Computed values

* CuVO(SeO3)2 (space group P21/c): r²SCAN+U largest atomic moment 0.71 μB, magnetisation 0.00 T, lead of parallel spins over the best other order -15 meV per magnetic atom
* Er2GaTe (space group Cmcm): HSE06 (remark: without scattering by electrons; metallic, and in good metals electrons carry most of the heat; the lattice part leaves out scattering by electrons, so may be too high) lattice thermal conductivity along a at 300 K by the Boltzmann equation in HSE06 6.86 W/(m K), lattice thermal conductivity along b at 300 K by the Boltzmann equation in HSE06 2.86 W/(m K), lattice thermal conductivity along c at 300 K by the Boltzmann equation in HSE06 6.65 W/(m K), mean lattice thermal conductivity with one isotope of each element at 300 K by the Boltzmann equation in HSE06 5.54 W/(m K), lattice thermal conductivity in its best direction at 300 K by the Boltzmann equation in HSE06 6.86 W/(m K)
* C15 KBi2: G0W0@r²SCAN narrowing of the bands at the Fermi level by G0W0 from r2SCAN 1 %, occupied bandwidth by G0W0 from r2SCAN 5.36 eV, quasiparticle weight Z at the Fermi level by G0W0 from r2SCAN 0.732
* Ba2AgScO4 (space group P4/mmm): Boltzmann equation in r²SCAN share of the lattice thermal conductivity that is tunnelling between modes at 300 K by the Boltzmann equation in r2SCAN 7.59 %, ratio of the best direction's lattice thermal conductivity to the worst's at 300 K by the Boltzmann equation in r2SCAN 1.50, lattice thermal conductivity in its worst direction at 300 K by the Boltzmann equation in r2SCAN 2.53 W/(m K), mean width of the phonons, as a share of their frequency, at 300 K by the Boltzmann equation in r2SCAN 4.75 %, mean lattice thermal conductivity at 300 K by the Boltzmann equation in r2SCAN 3.38 W/(m K)